1. BaPd2Au4 (space group I4/mmm): DFT (PBEsol) bulk modulus B0 120 GPa